Calculated properties

1. diamond (carbon), oxygen–oxygen complex (O(C)–O(C)), charge -1, spin 1/2, about Cs symmetry, nucleus: C with 4 C at 1.53 to 1.55 Å, 2.33 Å from the atom with the most spin, mean of 2 alike: HSE06 ¹³C Fermi contact term a 43.3 MHz, anisotropic ¹³C HFC A_aniso (A∥ = A_iso + 2A_aniso) 4.05 MHz, spin-up minus spin-down electron count in the atom's Voronoi cell 0.036 electrons, PAW-sphere s spin population of the atom 0.006 electrons, p contribution to the site's PAW-sphere spin magnetisation 0.019 electrons
2. 3C-silicon carbide (F-43m, #216), aluminum–boron complex (Al(Si)–B(C)), 3C polytype, charge -1, spin 1/2, about C3v symmetry, nucleus: C with 4 Si at 1.87 to 1.91 Å, 2.98 Å from the atom with the most spin, mean of 3 alike: PBEsol on HSE06 geometries ¹³C Fermi contact term a 14.7 MHz, anisotropic ¹³C HFC A_aniso (A∥ = A_iso + 2A_aniso) 5.02 MHz, spin-up minus spin-down electron count in the atom's Voronoi cell 0.048 electrons